Simulation summary

When the (001) surface of WTiO4 (P21/c) (9.9 Å film) is calculated with PBEsol+U, the electron affinity is 4.67 eV. We ran r2SCAN+D3(BJ) on a Bi(Te) center in Hf₂S₂SeTe (P3m1, no. 156) (1 in 4) and found that its lattice constant a is 3.709 Å, its lattice constant c is 12.58 Å, its mean distance from the doped site to its 3 nearest neighbours is 3.053 Å and its change in volume per atom is -0.399 %. We ran HSE06@PBE on the PbSO₃(010) surface (P2₁/m, no. 11) (8.0 Å film) and found that its ionization energy is 6.81 eV. We ran DFT (PBEsol) on Si substituting for As in NaSn2As2 (R-3m) (1 in 14) (remark: doubtful: it includes the strain energy of another functional's geometry) and found that its substitution energy is 1.35 eV.